Computed values

At the RPBE//r²SCAN+rVV10 level, the etch step (*Si)Si(OH)3 + H2O(g) → *SiH + Si(OH)4(g) (H2O breaking the last Si-Si back bond) on Si(111) with every top Si atom bearing a single H (1.15 nm² cell) (remark: not checked against measurements; the reference surface relaxed to a lower form) shows a ΔE_ads before reaction (negative if bound) of -0.19 eV, an energy change of reaction, separated reactants to products after desorption of -1.04 eV, a reaction energy from the separated reactants to the adsorbed products, before desorption of -0.89 eV and a ΔE_des of the gaseous product of -0.15 eV.
At the rev-vdW-DF2//r²SCAN+rVV10 level, the etch step (*O)Si(CH3)3 + H2O(g) → *OH + Si(CH3)3(OH)(g) (H2O breaking the last Si-O back bond) on α-cristobalite SiO2 cut along the (101) plane and hydroxylated to 4.9 Q³ Si–OH groups per nm² (1.63 nm² cell) (remark: not checked against measurements) shows a ΔE_ads prior to reaction (< 0 when bound) of -0.61 eV, a ΣE(isolated products) − ΣE(isolated reactants) of 0.41 eV, a reaction energy from separated reactants to adsorbed products of -0.47 eV and a desorption energy E_des of the volatile product of 0.88 eV.